{"formula": "orthorhombic PtIr5Rh2", "sg": "C222, #21", "xc": "SCAN+rVV10", "density of electronic states g(E) within roughly 0.4 eV on either side of the Fermi level [states/eV per atom]": 0.923, "mixing enthalpy with respect to I4/mmm RhPt3 and I4/mmm RhIr3 [meV atom⁻¹]": 16.49}